{"formula": "Si(100)-(2×1):H with H–Si–Si–H dimers", "case": "surface Si atom (bonded to 3 Si, and to Sb of the adsorbate; level with the adsorbate-free surface's top heavy atom) beside the adsorbed product of the step Si-H* + Sb(NMe2)3 → Si-Sb(NMe2)2* + HNMe2, coverage 0.85 per nm²", "xc": "PBEsol ΔSCF on r2SCAN+rVV10 geometries", "remark": "its lab check passed, but had no case like this; the product may have lower forms; less sure, as electrons probably drifted into a level that the hole pulls down", "Si 2p3/2 BE (vs. E_vac of the adsorbate-free surface, one-point calibration to experiment) [eV]": 104.07, "Si 2p3/2 core-level shift with respect to the substrate line [eV]": 0.08}